Computed values

compound	space group	theory	remark	formation energy [eV/atom]
rhombohedral Ca3SbPO8	#160	LAK	doubtful: it includes the strain energy of another functional's geometry	-2.71